r2SCAN+rVV10 run on bare non-crystalline InGaZnO4, surface O atom (bonded to Ga and In, and to Al of the adsorbate; 0.2 Å below the adsorbate-free surface's top heavy atom) beside reacted AlMe3 (split into C2H6Al (on O and Zn) and CH3 (on In)), surface concentration Γ = 0.86 nm⁻² (remark: one small patch, and a learned potential made the glass; other products may be lower) finished: d(O–Ga) = 1.85 Å, d(O–In) = 2.19 Å, substrate–adsorbate bond distance d(O–Al) = 1.80 Å